Computed values

With r2SCAN+rVV10, we obtain for Sc₄Te₄Se in C2/m a scandium 3d density of states at the Fermi energy per eV per scandium atom of 0.84, a tellurium 5s density of states at the Fermi energy per eV per tellurium atom of 0.003, a tellurium 5p density of states at the Fermi energy per eV per tellurium atom of 0.085 and a selenium 4p density of states at the Fermi energy per eV per selenium atom of 0.028.

Calculations on ZnNi₂Se₃ in P3̄m1 with r2SCAN yield a volume-normalised absorption cross-section of a small spherical particle in water over 400–700 nm of 17 μm²/μm³ and a volume-normalised absorption cross-section of a small spherical particle in water over 700–1350 nm of 4.9 μm²/μm³.

Calculations on tin-119 Mössbauer spectra of Ca₄SnSe₅ in C2/m with r2SCAN+rVV10 yield a Sn Mössbauer isomer shift with respect to CaSnO₃ or SnO₂ of 4.03 mm/s, a quadrupole splitting ΔEQ of Sn of -0.04 mm/s, an electric field gradient (EFG) Vzz at tin nuclei of 0.50 ×10²¹ V/m² and an asymmetry parameter η of the Sn EFG tensor of 0.49.

Calculations on Au₅Sb in C2/m with r2SCAN yield an unscreened Drude plasma energy of 6.12 eV, a lowest principal unscreened plasma frequency of 5.75 eV, a plasmonic figure of merit −ε′/ε″ at 633 nm of 0.66, a solar absorptivity of the opaque material of 29 %, a T_lum (film thickness 10 nm) of 22 % and a width of the hyperbolic frequency range of 0.00 eV.